DFT (PBEsol) run on Y2Sc4InGaN8 [Fmm2] finished: mixing energy relative to YSc2InN4 and YSc2GaN4 in the Pmm2 structure = -3.034 meV/atom, hole effective mass (harmonic mean over directions) = 0.372 mₑ